DFT results

rev-vdW-DF2 predicts that phosphorus adatom layer on the CoSi$_{2}$(110) surface exposing both cobalt and silicon (cell cross-section 1.21 nm^2) (remark: not checked against measurements; at best metastable in rev-vdW-DF2; lies above a mixture of thinner and denser layers in rev-vdW-DF2) has an adlayer formation energy per adsorbate at 15.7/nm², with gaseous PH$_{3}$ and H$_{2}$ as reference states of -0.49 eV.